Simulation summary

| crystal | system | functional | remark | ΔE_rxn (electronic) [eV] | Gibbs free energy of reaction at 200 °C and 1 bar partial pressure of each gas [eV] | Gibbs free energy of reaction at 300 °C and 1 bar partial pressure of each gas [eV] | Gibbs free energy of reaction at 400 °C and 1 bar partial pressure of each gas [eV] |
|---|---|---|---|---|---|---|---|
| the reaction [Al(N(CH3)2)3]2(g) + Ti(N(CH3)2)2Cl2(g) → TiAl(s) + Al(N(CH3)2)Cl2(g) + 1/2 HN(CH3)2(g) + 13/2 CH3NCH2(g) + 3 H2(g) | - | RPBE//rev-vdW-DF2 | this method missed its lab check, putting depositions too far uphill | 8.79 | 0.98 | -0.40 | -1.78 |
| reaction Rh(acac)(CO)2(g) + 2 Al(CH3)2Cl(g) → RhAl(s) + Al(CH3)Cl2(g) + CH3CCC(CH3)O(g) + C2H2(g) + 3 CO(g) + 4 H2(g) | acac: acetylacetonate | optB88-vdW//rev-vdW-DF2 | this method missed its lab check, putting depositions too far uphill | 6.53 | 1.18 | 0.26 | -0.65 |